ωB97M-V without VV10//ωB97X-D3(BJ) gives gaseous AsF2 (name: arsenic difluoride) a dipole moment μ of 2.36 D.